r²SCAN+rVV10 predicts that Na2Pb2S3 (space group C2/c) has a formation enthalpy of -0.91 eV/atom.
r²SCAN+rVV10 predicts that KTaS3 (space group Cmc21) has a formation enthalpy of -1.29 eV/atom.
r²SCAN predicts that Hf2OsAl (space group Fm-3m) has a formation enthalpy of -0.40 eV/atom.
r²SCAN gives CsAu2F7 (space group Ccce) a formation enthalpy of -1.56 eV/atom.
r²SCAN+rVV10 gives aluminum arsenite (space group Pnma) a formation enthalpy of -2.12 eV/atom.
r²SCAN predicts that OsAsP (space group Pmn21) has a formation enthalpy of -0.44 eV/atom.
r²SCAN predicts that LiScGeO4 (space group Pnma) has a formation enthalpy of -2.69 eV/atom.
HSE06+D3 predicts that LaBiO2Se (space group Cmcm) has a formation enthalpy of -2.20 eV/atom.
r²SCANh gives ordered Ga0.5Al0.5P (space group P3m1) a formation enthalpy of -0.65 eV/atom.
r²SCAN predicts that Pb2MnTiO6 (space group I4mm) has a formation enthalpy of -2.10 eV/atom.
r²SCAN+rVV10 gives Li2LaVN3 (space group C2/m) a formation enthalpy of -1.11 eV/atom.
r²SCAN gives Rb4Ti3Si4O16 (space group R3m) a formation enthalpy of -2.93 eV/atom.